Calculated properties

MgAu2Al (space group I4/mmm) by RPA@r2SCAN (remark: doubtful: the cell and its end members may not have kept one structure) => energy of mixing from Mg3Al and Au3Al in the I4/mmm structure -324.0 meV/atom